When the aqueous cleavage of the Si-O bond of Si(CH3)3-OSiH3 (a cluster model of a low-k organosilicate) by HCl (3 further explicit waters, etchant at 1 mol/L, its parts already together, direct path with no adduct) is calculated with r2SCAN-D4/SMD//B3LYP-D4 (remark: this method missed its lab check), the G(reactant complex) − G(separated reactants) at 25 °C is 25.7 kJ/mol, the Gibbs energy of activation Δ‡G with respect to the separate reactants (Si-Cl forms as Si-O breaks, transfer of 2 H, T = 25 °C) is 100.2 kJ/mol and the relative free energy of the product complex (PC) at 25 °C, with the sum of the isolated reactants set to zero is 53.4 kJ/mol.
We ran harmonic transition-state theory on RPBE//rev-vdW-DF2 on the reaction Ta((CH3)3CN)(N(CH3)2)(NH3)* → Ta((CH3)3CN)(N(CH3)2)* + NH3* on N-terminated ε-TaN(10-11) and found that its log10(k_f/s⁻¹) at 200 °C is 8.7, its log10(k_f/s⁻¹) at 300 °C is 9.6, its log10(k_f/s⁻¹) at 400 °C is 10.3 and its common logarithm of the rate constant of the back reaction in s⁻¹ per site, at 300 °C and unit coverages is 4.1.
When a C atom (bonded to 3 H and S) of intact adsorbed MeSH on bare α-Al2O3(0001) (coverage 0.73 per nm²) is calculated with r2SCAN on r2SCAN+rVV10 geometries, the C Bader charge (ground state) is -0.15 e, the final-state partial charge on C from Bader analysis, including the charge of the core hole is -1.12 e and the core-hole-induced increase in the adsorbate's Bader electron count (overestimates CT) is 0.13.
We ran PBEsol on HSE06 geometries on O on C's site next to a vacancy of Si in 4H-SiC (P63mc) (4H polytype, charge 0, spin 1, on the hexagonal site of C and the quasi-cubic site of Si, about Cs symmetry, nucleus: C with 3 Si at 1.82 to 1.84 Å, with the most spin, mean of 2 alike) and found that its ¹³C Fermi contact term a is 48.7 MHz, its ¹³C anisotropic hyperfine parameter b (A∥ = a + 2b) is 21.4 MHz and its net spin within the atom's Voronoi cell is 0.504 electrons.
We ran HSE06 on a F atom occupying an O lattice site (F_{O}) in hafnium(IV) silicate (I4_1/amd) (charge 0, spin 1/2, about Cs symmetry, nucleus: O with 1 Si at 1.64 Å and 2 Hf at 2.10 to 2.29 Å, 2.85 Å from the atom with the most spin, mean of 2 alike) (remark: this charge is never the stable one) and found that its isotropic hyperfine parameter a for ¹⁷O is -47.0 MHz, its ¹⁷O axial hyperfine parameter b with A∥ = a + 2b is -10.3 MHz, its net spin within the atom's Voronoi cell is 0.075 electrons, its site-projected net spin of s character (PAW sphere) is 0.005 electrons and its integrated p spin density inside the atomic PAW sphere is 0.047 electrons.
We ran r2SCAN + harmonic transition-state theory on F interstitial migration in TiAlN2 (I4_1/amd) (parallel to [001], the direction of highest diffusivity, in 1 bar HF + 1 bar H2, treated as a dilute solid solution with no compound phases, at equilibrium F replaces one N and pushes it off its site) (remark: not checked against measurements; reaching this path from the most stable site may cost more) and found that its log₁₀ of the permeability Φ (atoms m⁻¹ s⁻¹) at 100 °C is -57.8, its log₁₀ of the permeability Φ (atoms m⁻¹ s⁻¹) at 400 °C is -24.2 and its log₁₀ of the permeability Φ (atoms m⁻¹ s⁻¹) at 800 °C is -8.6.
When the reaction SiH3* + H* → SiH2* + H2(g) (elimination from an adsorbed fragment; the group's H leaves with the other site's H) at two neighbouring rebonded atoms at a step's foot (Si-SiH3 and Si-H) on otherwise H-covered Si(001)-2×1 with rebonded SB steps (4.73 nm² cell) is calculated with HSE06-D3(BJ)//r2SCAN+rVV10 with a CCSD(T) cluster correction (remark: not checked against measurements), the reaction energy with products at infinite separation is 1.33 eV, the reaction energy with products still adsorbed is 1.26 eV and the desorption energy E_des (gaseous product) is 0.07 eV.
When the intrinsic (111) stacking fault in a random A1-type Cu0.833Ni0.167 solid solution (unsegregated) is calculated with PBEsol on r2SCAN geometries (remark: the same calculation in r2SCAN missed its lab check), the areal fault energy is 69.6 mJ/m².
When an S atom (in FS; bonded to F, and to 2 Ru of the surface) of reacted SF4 (split into FS (on Ru), F (on Al) and 2 × F (on Al and Ru)) on bare RuAl(110) (coverage 1.00 per nm²) is calculated with r2SCAN+rVV10 (remark: other products may be lower), the interatomic distance between bonded S and F atoms is 1.68 Å, the length of the shortest bond from sulfur to surface ruthenium is 2.23 Å, the maximum S–Ru bond distance to the substrate is 2.27 Å and the vertical offset Δz from the highest non-H atom of the pre-adsorption surface is 1.8 Å.
We ran RPBE//rev-vdW-DF2 on the splitting of surface-bound NH into hydrogen and nitrogen adatoms on the (110) face of molybdenum already carrying 7.1 NH per square nanometer (slab area 1.12 × 10⁻¹⁴ cm² per cell) (remark: the layer has a lower arrangement that the search missed; the layer rearranges into a higher form than its reference, and a lower one may exist; the search may have missed a lower arrangement of the layer) and found that its reverse activation energy relative to the separately adsorbed products is 1.39 eV and its transition-state destabilization relative to the clean surface, both energies referenced to the gas (positive = less stable) is 0.51 eV.
When the reaction O-H* + AlMe2(OiPr) → O-AlMe2* + iPrOH (AlMe2(OiPr) = isopropoxodimethylaluminium) at a full inhibitor layer of bis(dimethylamino)dimethylsilane (bound by SiMe2(NMe2)2 + H* → SiC4H12N* + C2H7N; 2.1 per nm²) on amorphous SiO2 surface with an OH density of 4.1 nm⁻² (1.45 nm² surface unit cell, gas-phase pressure of 10 Pa) is calculated with transition-state theory on ωB97M-V//r2SCAN+rVV10 (remark: not checked against measurements; one patch of a glass that a learned potential made; the slab has a lower form; with estimated vibrations), the E_A (Arrhenius) for volatile product desorption at 250 °C is 0.94 eV and the log10 of the desorption rate constant of the gaseous product in s⁻¹ at 250 °C is 7.9.
We ran ωB97M-V/C-PCM//B3LYP-D4 with no outer waters on the aqueous equilibrium [TiO(OH)4]²⁻ + C3H4O4 ⇌ [TiO(C3H2O4)(OH)2]²⁻ + 2 H2O (ligand, in any protonation state: malonate) (remark: not checked against measurements, and ωB97M-V/SMD's mean absolute error on binding constants is 8.1 log units) and found that its log K at 25 °C is 23.6.
When the reaction MoF6 → MoF5* + F* (opening one of the surface's Si-N bonds) on a-Si2N2O with NH2, OH and NH surface densities of 1.7, 3.4 and 3.4 nm⁻² (1.18 nm² surface unit cell, gas-phase pressure of 10 Pa) is calculated with transition-state theory on optB88-vdW//r2SCAN+rVV10 (remark: r2SCAN+rVV10 missed its lab check on sticking probabilities; a higher saddle may lie on the way; includes a surface proton's move; its edge-sharing tetrahedra may be unusually reactive; one patch of a glass that a learned potential made; the slab has a lower form; with estimated vibrations), the log10(r_net / s⁻¹) per site at 150 °C, competing reactions neglected is -6.0, the log10(r_net / s⁻¹) per site at 250 °C, competing reactions neglected is -5.1, the log10(r_net / s⁻¹) per site at 350 °C, competing reactions neglected is -4.5 and the log10(r_net / s⁻¹) per site at 450 °C, competing reactions neglected is -4.2.
When the aqueous equilibrium [AlF(H2O)5]²⁺ ⇌ [AlF(OH)(H2O)4]⁺ + H⁺ is calculated with ωB97M-V/C-PCM//B3LYP-D4 with no outer waters and a literature proton hydration energy (remark: the same calculation in ωB97M-V/SMD missed its lab check), the pK_a at 25 °C is -6.3.
When MoCl5 adsorbed on a full inhibitor layer of trimethoxy(phenyl)silane (bound by SiPh(OMe)3 → SiC8H11O2* + CH3O*; 1.1 per nm²) on bare TiN(100) slab (1.78 nm² surface unit cell, gas-phase pressure of 10 Pa) is calculated with transition-state theory on r2SCAN+rVV10 (remark: not checked against measurements; its electronic state is in doubt; with estimated vibrations), the log10 of the fractional coverage of physisorbed or chemisorbed intact molecules in equilibrium with the gas at 400 °C, not counting reactions is 0.0.
When the reaction CNH* → NH* + C* on Al/Rh-terminated RhAl(110) is calculated with rev-vdW-DF2, the d(C–N) at the transition state for the bond being cleaved is 1.91 Å, the magnitude of the TS imaginary frequency with the slab atoms held fixed is 455 cm-1, the q_ads(TS), net Bader charge is -1.49 e and the zero-point energy correction to the forward activation energy is -0.02 eV.
We ran r2SCAN on an H atom (of a hydroxyl; nearest O at 0.972 and 2.24 Å; its O has Ga at 1.88 Å (which has 4 O), Zn at 2.17 Å (4 O)) at interstitial H (charge +1; as a hydroxyl; nearest metals Ga at 2.4 Å, Zn at 2.7 Å, Zn at 2.9 Å, Zn at 2.9 Å and Ga at 3.1 Å) in amorphous InGaZnO4 of low density (5.24 g/cm³) (remark: such values missed their lab check, which had only other elements; a learned potential made the glass) and found that its ²H quadrupole coupling constant C_Q is 0.279 MHz and its quadrupole asymmetry parameter η is 0.07.
When gaseous MnCl (name: manganese monochloride) is calculated with ωB97X-D3(BJ), the vibrational zero-point energy is 0.024 eV and the harmonic wave number ν̃_harm is 380 cm-1.
When the Ge vacancy (V_{Ge}) in rutile germanium(IV) oxide (charge -1, spin 1/2, about Cs symmetry, nucleus: Ge with 6 O at 1.73 to 2.03 Å, 2.86 Å from the atom with the most spin) is calculated with r2SCAN on HSE06 geometries (remark: the state is in doubt), the nuclear quadrupole coupling constant C_Q of ⁷³Ge is 46.5 MHz and the net spin within the atom's Voronoi cell is -0.002 electrons.
We ran scalar-relativistic r2SCAN on an isolated pair of neutral Li and Ne atoms (lowest electronic state found, the interaction energy over the bare nuclei's repulsion) (remark: not checked against measurements) and found that its V(r)/[Z₁Z₂e²/(4πε₀r)] at a separation of 0.25 Å is 0.280, its V(r)/[Z₁Z₂e²/(4πε₀r)] at a separation of 0.3 Å is 0.227, its V(r)/[Z₁Z₂e²/(4πε₀r)] at a separation of 0.35 Å is 0.189, its V(r)/[Z₁Z₂e²/(4πε₀r)] at a separation of 0.4 Å is 0.162, its V(r)/[Z₁Z₂e²/(4πε₀r)] at a separation of 0.45 Å is 0.144 and its V(r)/[Z₁Z₂e²/(4πε₀r)] at a separation of 0.5 Å is 0.129.
When the gas-phase dissociative ionization e⁻ + RuOCl → RuCl + O⁺ + 2 e⁻ is calculated with PBE0-D3(BJ)//ωB97X-D3(BJ) (remark: not checked against measurements; a ground state's spin is unsure), the thermochemical reaction threshold ΔE(0 K) is 18.42 eV.
We ran RPBE on H adatom on a bare Pt(111) slab (surface concentration 0.94E14 cm-2) and found that its length of the shortest adsorbate-to-surface H-Pt bond is 1.87 Å.
When HF2⁻-induced indium–nitrogen bond scission in [In(OH)3–NH2]⁻(aq) (a molecular model of InN under basic conditions) (pathway with the entering group first bound to the metal, at 1 M etchant with 3 more explicit waters) is calculated with LC-ωPBE-D3(BJ)/SMD//B3LYP-D4 (remark: this method missed its lab check; the change with temperature is unreliable; continuum solvation is poor at so high a charge; the metal has fewer neighbors than in many solids, so may react far more easily than its film; the metal may hold too few waters; ωB97M-V's barriers on metals are below measured ones), the log10 of the pseudo-first-order Eyring rate constant per bond in s⁻¹ at 80 °C and 1 mol/L etchant is 8.2.
We ran optB88-vdW//rev-vdW-DF2 on O adatom layer on CoSi2(110) terminated by both Co and Si atoms (slab area 1.21 × 10⁻¹⁴ cm² per cell) (remark: not checked against measurements; the surface itself rearranges) and found that its mean energy of formation per adsorbate from O2(g) at 9.9 per nm² is -3.75 eV.
We ran optB88-vdW//rev-vdW-DF2 on O adlayer on the Cu(111) surface (slab area 0.9 × 10⁻¹⁴ cm² per cell) (remark: the surface itself rearranges; at best metastable in rev-vdW-DF2; may be far too high, as forms that rebuild the surface were set aside) and found that its mean energy of formation per adsorbate from O2(g) at 10.0 per nm² is -1.44 eV and its mean energy of formation per adsorbate from O2(g) at 13.3 per nm² is -0.59 eV.
When the gas-phase reaction e + ZnCl2(OH2) → ZnCl(OH2) + Cl⁺ + 2e is calculated with PBE0-D3(BJ)//ωB97X-D3(BJ) (remark: not checked against measurements), the thermochemical reaction threshold ΔE(0 K) is 17.46 eV.
We ran PBEsol on diffusion of the Mo self-interstitial along the coincidence interface of tetragonal MoSi2(110) with N-terminated WC-type TaN(0001) (matched at 4:9 surface cells, rotated by 0.1°, TaN strained by 2.8% and 2.5%) (remark: the same calculation in r2SCAN missed its lab check; an idealized interface; not relaxed in its magnetic state) and found that its E_seg relative to the same defect in bulk MoSi2 (negative = bound) is -8.77 eV.
We ran PBEsol on r2SCAN geometries on Ag diffusion via vacancies in dititanium nitride (P4_2/mnm) (substitutional on the Ti site, paired with V_Ti) (remark: not checked against measurements; activation energies built on it missed their lab check) and found that its diffusion barrier along [001] is 2.49 eV, its upper bound on the barrier to 3D long-range migration, E_m is 2.62 eV and its peak energy of the highest impurity–vacancy exchange step, measured from the most strongly bound impurity–vacancy pair is 0.71 eV.
When the NiAl(110) slab with one B atom substituted at the Ni site 2.1 Å below its Al/Ni-terminated surface (optimized geometry has B off its nominal site) is calculated with RPBE on rescaled rev-vdW-DF2 geometries (remark: the same calculation in rev-vdW-DF2 missed its lab check on pure metals), the substitution energy of B for Ni (B referenced to gas-phase BH3 minus 3/2 H2, Ni to ferromagnetic bulk Ni) is 1.57 eV and the segregation energy ΔE_seg referenced to a like site 4.2 Å beneath the surface (negative values favour this site) is -0.38 eV.
When dissociative electron ionisation of an isolated Si2HCl5 molecule into SiHCl2SiCl2⁺, atomic chlorine and 2 outgoing electrons (parent molecule: pentachlorodisilane) is calculated with B2GP-PLYP-D3(BJ)//ωB97X-D3(BJ) (remark: not checked against measurements), the thermochemical reaction threshold ΔE(0 K) is 11.97 eV.
When the gas-phase reaction WF6 + cyclo[NHSiH2NHSiH2] → W(cyclo[NSiH2NHSiH2])F5 + HF (second reactant: a molecular model of a silazane ring of two Si; surface modeled: silicon nitride) is calculated with transition-state theory with Eckart tunneling on PBE0-D3(BJ)//ωB97X-D3(BJ) (remark: not checked against measurements; a structure keeps a stray imaginary mode), the log10 k at 100 °C (high-pressure limit, k in cm³ molecule⁻¹ s⁻¹) is -26.0, the log10 k at 200 °C (high-pressure limit, k in cm³ molecule⁻¹ s⁻¹) is -23.6, the log10 k at 300 °C (high-pressure limit, k in cm³ molecule⁻¹ s⁻¹) is -22.0 and the log10 k at 400 °C (high-pressure limit, k in cm³ molecule⁻¹ s⁻¹) is -20.9.
We ran PBEsol on Sc-doped wurtzite GaN with Sc on 25% of cation sites ((0001)-oriented film at +2% biaxial strain, single Ga36Sc12N48 special quasirandom structure, monodomain) (remark: not checked against measurements) and found that its e33 is 2.07 C/m2, its e31 is -0.39 C/m2, its e15 is -0.16 C/m2 and its piezoelectric modulus e31,f of a laterally clamped film is -1.42 C/m2.